First-principles data

PBEsol predicts that Cd substituting for Ti in BaTiO3 (Amm2) (25% Cd) has a cell parameter a of 4.041 Å, a b lattice parameter of 5.716 Å, a c-axis lattice parameter of 5.717 Å, an avg. dopant–NN distance (6 neighbors) of 2.164 Å and a change in average atomic volume of 4.106 %.
SevenNet-l3i5 (machine-learned potential) predicts that P substituting for S (site 2 of 2) in BaLaMn2S5 (P4/mmm) (1 in 20) (remark: not the ground state) has a ΔE_sub of 1.47 eV.
OFR2 predicts that a Bi(Ge) center in Pd3PtGe2 (C2/c) (substituted fraction x = 1/8) (remark: doubtful: it includes the strain energy of another functional's geometry) has a ΔE_sub of 1.09 eV.
PET-MAD-S 1.6 (machine-learned potential) gives the Sc4RhPd3 (110) surface (P4/mmm) (6.8 Å thick layer) a surface energy of 1.42 J/m2.
r²SCAN predicts that the (010) surface of TaNb2W2Mo (Amm2) (6.8 Å film) has a mean nearest-neighbour distance of 2.733 Å, a film thickness measured between the outermost atomic centers of 4.665 Å and a shortest interatomic distance of 2.678 Å.
PET-OMat-S (machine-learned potential) predicts that Ir12NiRu3 (Immm) has an incompressibility of 320 GPa.
BEEF-vdW gives Cu substituting for Pt in V7Pt (Im-3m) (1 in 4) (remark: doubtful: it includes the strain energy of another functional's geometry) a ΔE_sub of 2.08 eV.
PBEsol gives the (110) surface of MgInBi (F-43m) (7.4 Å film) a work function of 4.02 eV.
PBEsol predicts that the Mg4RhNi (110) surface (P4/mmm) (11.0 Å thick layer) has a DOS within ~0.2 eV of E_F of 0.469 states/eV per atom.
r²SCAN gives Y10Sn3As3 (P-62m) a DOS within ~0.4 eV of E_F of 0.655 states/eV per atom.
r²SCAN predicts that SbVO4 (Pbcn) has a V/N of 13.3 Å³ per atom.
SCAN+rVV10 gives a Zn(Pt)^× center (site 3 of 4) in Pt9ZnSn2 (P4/mmm) (calculated in a cell of 24 atoms) a DOS within ~0.4 eV of E_F of 0.386 states/eV per atom.